Calculated properties

Within vdW-DF2, Br adatom on clean Ir(111) (adsorbate surface density 0.98 × 10¹⁸ m⁻²) is found to have a shortest bond from adsorbate Br to surface Ir of 2.75 Å.